Simulation summary

TiTa6Rh in Amm2 was studied in DFT (r2SCAN), where its main component V_zz of the EFG tensor at Ti equals 0.44 ×10²¹ V/m², its electric field gradient asymmetry η at the titanium nucleus equals 0.88, its unsigned quadrupole coupling constant (QCC) of Ti equals 2.62 MHz, its highest Ti NQR frequency equals 0.515 MHz, its main component V_zz of the EFG tensor at Rh equals 10.2 ×10²¹ V/m² and its electric field gradient asymmetry η at the rhodium nucleus equals 0.23.
Li2MgHfO4 in I-4m2 was studied in DFT (r2SCAN), where its main component V_zz of the EFG tensor at Mg equals 0.80 ×10²¹ V/m², its electric field gradient asymmetry η at the magnesium nucleus equals 0.00, its unsigned quadrupole coupling constant (QCC) of Mg equals 3.83 MHz, its highest Mg NQR frequency equals 1.15 MHz, its main component V_zz of the EFG tensor at Hf equals -18.9 ×10²¹ V/m² and its electric field gradient asymmetry η at the hafnium nucleus equals 0.00.